Q: What does r2SCAN give for orthorhombic CuOsF7 [#74]?
A: The hole effective mass along [010] is 3.3 mₑ, the hole eff. mass (c direction) is 7.3 mₑ and the hole effective mass along the a axis is 7.6 mₑ.

Task: estimate the r2SCAN+rVV10 result for Cs2PbNb6Cl18 [R-3].
Answer: me* 20.00 mₑ

Q: What does r2SCAN give for tetragonal Rb3NaF4 [#139]?
A: The density of states effective mass for electrons is 0.51 mₑ, the conduction band effective density of states Nc at room temperature is 9e+18 per cm³, the splitting between the lowest and second-lowest conduction bands is 2.11 eV, the effective hole mass is 3.0 mₑ, the valence-band density-of-states effective mass is 15 mₑ and the valence band effective density of states Nv at room temperature is 1.5e+21 per cm³.

Q: What does r2SCAN give for tetragonal CaTeO4 [#88]?
A: The bulk modulus B is 86 GPa.